DFT results

HSE06 gives Tl in place of Ge or Si at the interface of Si0.5Ge0.5 on Si(111) (1.95×10¹⁴ per cm²) (remark: the alloy is an ordered stand-in) a relative energy E_rel on an interior Si lattice site (main interface site taken as zero) of 0.25 eV, a dopant energy on the Ge lattice site in the second Si0.5Ge0.5 atomic layer from the interface, relative to the primary interface site of 0.04 eV, a dopant energy on the Si lattice site in the second Si0.5Ge0.5 atomic layer from the interface, relative to the primary interface site of 0.00 eV and an energy for Si-site substitution in the Si0.5Ge0.5 interior with respect to the main interfacial site of -0.02 eV.
r²SCAN predicts that substitutional P on Ge or Si sites at the Ge/Si(110) interface (1.59×10¹⁴/cm²) has a relative energy E_rel on an interior Ge lattice site (main interface site taken as zero) of 0.07 eV.
r²SCAN gives H_i at the Au(001)/β-Ga2O3(100) interface (2.83×10¹⁴/cm²) (remark: a lone dopant may differ; an idealized interface; this method failed its lab check on Si and Ge) an interstitial site energy deep inside β-Ga2O3, referenced to the main interface site of 1.25 eV, an energy of the interstitial configuration at the interface, measured from the primary interface site of 0.00 eV and an energy difference, interstitial in the Au interior minus principal interface site of 0.69 eV.
HSE06 gives Sn in place of Si at the interface of PtSi(110) on Si(111) (1.3×10¹⁴ per cm²) (remark: an idealized interface; the same calculation in r2SCAN failed its lab check) a relative energy E_rel on an interior Si lattice site (main interface site taken as zero) of 0.95 eV, an energy change on moving the impurity from the main interface site to a substitutional site in the third atomic layer of Si of 0.77 eV, an energy of the Si-site substitutional defect in the first atomic layer on the PtSi side, relative to the primary interface site of 0.00 eV and an energy for Si-site substitution in the PtSi interior with respect to the main interfacial site of 1.15 eV.